Computed values

[DFT (r2SCAN)] PtNi₈Y₃ (space group R3m): plasma frequency ω_p = 2.25 eV, rms electron group velocity at E_F = 2.10 ×10⁵ m/s, λ × ρ_0 = 23.1 ×10⁻¹⁶ Ω m², smallest intraband plasma frequency = 1.87 eV, largest principal value of ω_p = 2.42 eV, ρλ along the most favorable axis = 20.1 ×10⁻¹⁶ Ω m²
[DFT (r2SCAN)] NaCrHfS4 (space group P2/m): net spin moment = 0.00 Bohr magnetons per atom
[DFT (r2SCAN)] YAuSnS3 (space group Cmcm): first-neighbor distance r(Au–S) = 2.33 Å, first-neighbor distance r(Sn–S) = 2.70 Å, first-neighbor distance r(Y–S) = 2.72 Å
[DFT (r2SCAN)] CoTl₃K₃O₈ (space group R3̄m): effective mass of electrons = 0.75 mₑ
[DFT (r2SCAN)] Ga₃In₃ZnGe₂ (space group P6̄2m): average Bader charge of Zn = -0.19 e, average Bader charge of In = 0.36 e, average Bader charge of Ga = 0.06 e, average Bader charge of Ge = -0.54 e
[r2SCAN+U] KLiPu2O4 (space group Cmcm): average Bader volume of K = 20.0 Å³, average Bader volume of Li = 2.9 Å³, average Bader volume of Pu = 19.0 Å³, average Bader volume of O = 16.1 Å³
[DFT (r2SCAN)] Pt₉Fe₂Nb (space group P4/mmm): average Bader volume of Nb = 11.3 Å³, average Bader volume of Fe = 9.8 Å³, average Bader volume of Pt = 16.6 Å³
[DFT (r2SCAN)] Ti4Ga5Al (space group P4/m): interband ε_2 at 3 eV = 16, interband ε_2 at 5 eV = 15
[DFT (r2SCAN)] NaMgBr2Cl (space group Cmcm): r2SCAN band gap without spin-orbit coupling = 4.72 eV
[DFT (r2SCAN)] IrRh₃Nb₄ (space group Pmmm) (remark: metallic, and in good metals electrons carry most of the heat): B/G = 2.79, longitudinal wave speed c_L = 5.60 km s⁻¹, sound velocity v_T (shear mode) = 2.76 km s⁻¹, average sound velocity = 3.10 km s⁻¹, Debye temperature (Θ_D) = 368 K, κ_ph,min = 0.99 W/mK
[DFT (r2SCAN)] SmPdZn (space group P-62m): real dielectric function ε_1(633 nm) = -5.1, dielectric loss factor ε″ at 633 nm wavelength = 14
[DFT (r2SCAN)] SrSO₃ (space group Pnma): B/G = 1.76, longitudinal wave speed c_L = 5.28 km s⁻¹, sound velocity v_T (shear mode) = 3.00 km s⁻¹, average sound velocity = 3.34 km s⁻¹, Debye temperature (Θ_D) = 411 K, κ_ph,min = 1.1 W/mK
[DFT (r2SCAN)] LaSrNaF₆ (space group P3): VB1–VB2 splitting = 0.00 eV
[DFT (r2SCAN)] CoLa₃SiS₇ (space group P6₃): electron occupation of the 3p subshell per sulfur atom = 4.7, S 3p-band center vs. VBM (occupied states) = -3.82 eV
[DFT (r2SCAN)] AuSr₂ (space group Pnnm): lightness (L*) = 85, CIELAB a* = 1, CIELAB b* = -4, C* (CIELAB color) = 4
[DFT (r2SCAN)] Ag₇SeS₃ (space group Cm): average Bader charge of Ag = 0.37 e, average Bader charge of Se = -0.44 e, average Bader charge of S = -0.72 e
[hybrid DFT (HSE06)] Mg2ScWO6 (space group P1): largest absolute integrated magnetization in any W atomic sphere = 0.40 μB
[DFT (r2SCAN)] AlAg₂PdSc₄ (space group R3̄m): atomic volume = 19.3 Å^3/atom
[DFT (r2SCAN)] SnRh₂RuSc₄ (space group R3̄m): interband ε_2 at 3 eV = 11, interband ε_2 at 5 eV = 12
[hybrid DFT (HSE06)] SiH₂ (space group P2₁/m): calculated lowest direct bandgap = 4.51 eV, calculated band gap in the presence of spin-orbit coupling = 4.40 eV
[r2SCAN+rVV10] U₂CrRb₂Se₆ (space group C2/m): average Bader charge of Rb = 0.81 e, average Bader charge of Cr = 1.27 e, average Bader charge of U = 1.92 e, average Bader charge of Se = -1.12 e
[hybrid DFT (HSE06)] PbMg₄Si (space group P4/mmm): calculated band gap in the presence of spin-orbit coupling = 0.00 eV
[DFT (r2SCAN)] Ir₃RuY₄ (space group P4/mmm): ratio of absorption cross-section to particle volume for a small sphere suspended in water at wavelengths of 400 to 700 nm = 24 μm²/μm³, ratio of absorption cross-section to particle volume for a small sphere suspended in water at wavelengths of 700 to 1350 nm = 4.8 μm²/μm³
[r2SCAN+rVV10] La₂H₂I₃Cl (space group P3m1): VB1–VB2 splitting = 0.11 eV
[DFT (r2SCAN)] Ti2PdCu (space group P4/mmm): average Bader charge of Ti = 1.14 e, average Bader charge of Pd = -1.44 e, average Bader charge of Cu = -0.84 e
[DFT (r2SCAN)] Sr10(AsO4)6S (space group P-3): magnitude of e²qQ/h at the S site = 6.92 MHz, maximum sulfur nuclear quadrupole resonance (NQR) frequency = 3.46 MHz
[r2SCAN+rVV10] AuCsPSe₂S (space group C2/m): main component V_zz of the EFG tensor at Se = 41.5 ×10²¹ V/m², EFG asymmetry (Se) = 0.98, main component V_zz of the EFG tensor at S = 19.1 ×10²¹ V/m², EFG asymmetry (S) = 0.12, magnitude of e²qQ/h at the S site = 32.0 MHz, maximum sulfur nuclear quadrupole resonance (NQR) frequency = 16.1 MHz
[r2SCAN+rVV10] Bi₆PdBa₂ (space group P3̄m1): bare conduction-electron plasma energy E_p = 3.75 eV, minimum unscreened plasma energy over polarizations = 3.03 eV, energy of the lowest plasmon mode = 10.57 eV, −ε′/ε″ (633 nm) = 0.51, solar absorptance at zero transmittance = 34 %, visible light transmission (VLT) through a 10 nm film = 26 %
[r2SCAN+U] BaSrCu₃CmO₇ (space group Pmm2): number of electrons in occupied 5f states per curium atom = 7.0, occupied Cm 5f band center relative to the Fermi level = -1.60 eV, electron occupation of the 2p subshell per oxygen atom = 5.1, E_F-referenced center of mass of the occupied O 2p partial DOS = -2.73 eV
[r2SCAN+rVV10 shifted to the HSE06 gap] Na₅IBr₄ (space group I4/mmm): lowest photon energy with direct absorption coefficient α_dir ≥ 1 μm⁻¹ = 5.08 eV, calculated blueshift of the absorption onset from the bandgap = 0.12 eV, lowest photon energy with direct absorption coefficient α_dir ≥ 10 μm⁻¹ = 6.05 eV, absorption coefficient at 589 nm from direct transitions = 0.00 per μm, ideal PCE at 0.5 μm absorber thickness (direct transitions only) = 0.0 %
[DFT (r2SCAN)] FePd2Ag (space group P4/mmm): bare conduction-electron plasma energy E_p = 6.01 eV, minimum unscreened plasma energy over polarizations = 5.75 eV, −ε′/ε″ (633 nm) = 0.00, solar absorptance at zero transmittance = 35 %, visible light transmission (VLT) through a 10 nm film = 20 %, width of the photon-energy range with hyperbolic dispersion = 0.00 eV
[DFT (r2SCAN)] Zn₃Mg (space group P6₃/mmc): bare conduction-electron plasma energy E_p = 6.57 eV, minimum unscreened plasma energy over polarizations = 5.60 eV, energy of the lowest plasmon mode = 12.04 eV, −ε′/ε″ (633 nm) = 0.31, solar absorptance at zero transmittance = 30 %, visible light transmission (VLT) through a 10 nm film = 11 %